Simulation summary

formula & space group & case & method & remark & result \\
\hline
CoPdNi2 & R3m, no. 160 & +1.2% (0001) biaxial strain & PET-OMat-S (machine-learned potential) & without LO-TO splitting & top zone-centre optical mode 293 1/cm \\
K2PdSe2 & Cmc21 & - & r²SCAN & - & density ρ 4.072 g/cc; ⟨d_NN⟩ 2.818 angstrom; a 3.782 angstrom; unit-cell edge length b 11.98 angstrom; c-axis lattice parameter 12.33 angstrom; average distance from the Se site to its 2 nearest neighbors 2.499 angstrom \\
MgCdHgZnS4 & Pm, no. 6 & - & PBEsol & - & speed of sound (shear waves, polycrystal) 2.034 km s⁻¹; Debye temperature from elastic constants 240.3 K \\
Be5Se2Te3 & I-4m2, no. 119 & - & HSE06 & without LO-TO splitting & top zone-centre optical mode 572 1/cm \\
HgMgSe2 & Pmc21, no. 26 & - & PET-OMAD-S+D3(BJ) (machine-learned potential) & - & cell volume per atom 26.5 A^3/atom \\
Ba3Sr3P3ICl2 & Cm, no. 8 & -1.2% (001) biaxial strain & PBEsol & - & computed smallest valence-to-conduction band gap at the same k-point 1.221 eV \\
Cu2O3 & Fdd2, no. 43 & - & PBEsol & - & heat of formation -0.45 eV atom⁻¹ \\
A15 V3Ir & - & uniaxial strain ε = +3% along [001] & r²SCAN & - & density ρ 10.47 g/cc; ⟨d_NN⟩ 2.448 angstrom; shortest center-to-vertex distance in the Ir coordination polyhedron 2.645 angstrom; first-shell Ir bond distance (max.) 2.716 angstrom; average transverse strain -0.630 % \\
LiY2RuO6 & P21/c, no. 14 & - & HISS & not the ground state & magnetization M 0.30 μB per atom \\
V3MoN4 & P-6m2 & - & SOGGA11 & - & cell volume per atom 9.0 A^3/atom \\
MgRhSi & P-62m, no. 189 & - & PBEsol & - & heat of formation -0.59 eV atom⁻¹ \\
PdPtS2 & I4122 & - & WC & - & ω_max(Γ) of the simulation cell 448.6 1/cm \\